First-principles data

| Crystal | Space group | Functional | Volume [Å^3/atom] |
|---|---|---|---|
| Mn$_5$Co$_6$Si | Immm | r²SCAN | 11 |
| Sc2CuAg | Fm-3m | r²SCAN | 19 |